RuZn [P4/nmm, tetragonal] by HSE06 → theoretical band gap 0.00 eV